Calculated properties

HSE06 hybrid DFT gives BaSrCrO4 in P21/m a mean electron effective mass of 1.08 m_e.